Calculated properties

## monoclinic BaLaNiSbO₆ (space group Cm, No. 8), at a pressure of 4 GPa
HSE results
calculated energy band gap: 4.1 eV

## RbNa2P (space group Pmmn), on the lattice of CsNa2P
r²SCAN results
calculated energy band gap: 0.5 eV

## orthorhombic AgTeS₂ (space group Pmn2₁, No. 31), -1% biaxial strain parallel to (010)
HISS+SOC results
calculated energy band gap: 0.0 eV

## La2NiO4 (space group I4/mmm), +4.5% uniaxial strain along [001], other dimensions held
LDA+U results
remark: not the ground state
calculated energy band gap: 0.5 eV
measured: unstrained La2NiO4 (K2NiF4 type, I4/mmm): band gap 4.0 eV

## orthorhombic C₂N₂S (space group Pbca, No. 61)
HSE06+D3(BJ) results
calculated energy band gap: 4.9 eV

## orthorhombic AuC₂N₃ (space group Cmcm, No. 63)
TASK results
calculated energy band gap: 3.2 eV

## trigonal InSeI (space group P3m1, No. 156)
LDA results
calculated energy band gap: 1.0 eV

## tetragonal Zr₄CrS₄ (space group I4/m, No. 87)
GGA-PBEsol results
calculated energy band gap: 0.0 eV

## tetragonal KMnOSe (space group P4/nmm, No. 129)
r2SCAN+rVV10 results
remark: not the ground state
calculated energy band gap: 0.0 eV

## cubic V₆OsCo (space group Pm3̄, No. 200)
BEEF-vdW results
calculated energy band gap: 0.0 eV

## rhombohedral SrGa₂As₂ (space group R3̄m, No. 166)
LDA results
calculated energy band gap: 0.0 eV

## orthorhombic In₃Al₂Sb₂As₃ (space group Imm2, No. 44), +2% biaxial strain parallel to (010)
HSE results
calculated energy band gap: 0.5 eV